Crystal  Symmetry  Case  Functional  Remark  Result
intermetallic TiRh$_7$  Fm-3m, No. 225  neutral point defect Va$_{\mathrm{Ti}}$, 32-atom supercell  HSE12  -  density of states N(E) averaged over approximately E$_F$ ± 0.4 eV 0.680 states/eV per atom
ordered LaIn$_{0.5}$Ga$_{0.5}$  P4/mmm, No. 123  (110)-oriented surface, 5.4 Å slab  r2SCAN  -  E$_{surf}$ 0.83 J/m^2
intermetallic La$_3$IrPt  C2/m, No. 12  point defect Cu$_{\mathrm{Pt}}$, site fraction 1/6  rev-vdW-DF2  doubtful: it includes the strain energy of another functional's geometry  energy of substitution 2.03 eV
intermetallic MgYAuCu  F-43m, No. 216  (110)-oriented surface, 7.1 Å slab  r2SCAN+D3(BJ)  -  calculated E$_{gap}$ 0.00 eV
cesium nonachlorodibismuthate  P321, No. 150  point defect Sb$_{\mathrm{Bi}}$, site fraction 1/4  PBEsol+D3(BJ)  doubtful: it includes the strain energy of another functional's geometry  energy of substitution 0.39 eV
intermetallic TiNi$_3$Zn$_2$  P-3m1, No. 164  (10-10)-oriented surface, 10.6 Å slab  BEEF-vdW  -  E$_{vac}$ − E$_F$ 4.14 eV
WRh2  I41/amd  (101) surface, 7.6 Å film  r2SCAN  -  density of states N(E) averaged over approximately E$_F$ ± 0.2 eV 0.815 states/eV per atom
SrNi$_2$ZnF$_8$ (strontium nickel zinc fluoride)  Cmmm, No. 65  point defect O$_{\mathrm{F}}$ (next to 2 Ni and 1 Zn), site fraction 1/32  PBEsol  -  total spin moment per cell 17 Bohr magnetons; maximum site-projected spin moment 1.775 Bohr magnetons
Zn2OSe  I-42d  -  HSE06  -  mean atomic volume 16.7 A^3/atom
intermetallic TaNb$_2$W$_8$  C2/m, No. 12  (100)-oriented surface, 7.8 Å slab  r2SCAN  -  calculated E$_{gap}$ 0.00 eV
YCo2P2  P4/nmm  -  PBEsol  -  bulk modulus B 178 GPa
ScZrS  P4/nmm  neutral Sc-on-Zr antisite, 24-atom cell, from the pure elements  r2SCAN+SOC  -  formation energy -0.28 eV
Al5As3Sb2  R3m  (11-20) surface, 4.1 Å film  HISS+SOC  -  calculated direct gap E$_g$,dir 2.694 eV
intermetallic MoNiCuAl  P4mm, No. 99  point defect Ag$_{\mathrm{Cu}}$, 25% Ag substitution  LDA  -  density of states N(E) averaged over approximately E$_F$ ± 0.4 eV 0.574 states/eV per atom
Ti$_5$Sb$_3$ (titanium antimonide)  -  (101)-oriented film, thickness ≈ 7 Å  r2SCAN  -  calculated E$_{gap}$ 0.00 eV
Zn2AlIn3Si2N8  C2  -  r2SCAN  -  mean atomic volume 12.1 A^3/atom